Calculations on a 4-atom Mn cluster on β-Si3N4(10-10) with 4.5 NH2 and 4.5 NH per nm² (lowest form found, unreacted with the surface) with PBEsol (remark: the same calculation in r2SCAN+rVV10 missed its lab check; may include a change of the surface itself; its magnetic state differs between methods) yield a binding energy per atom against isolated adatoms (positive if bound) of 1.18 eV, an energy to detach one atom as an isolated adatom of 1.72 eV, a binding energy per atom against free atoms (positive if bound) of 1.86 eV and an energy to split into adsorbed clusters of 2 and 2 atoms of 2.68 eV.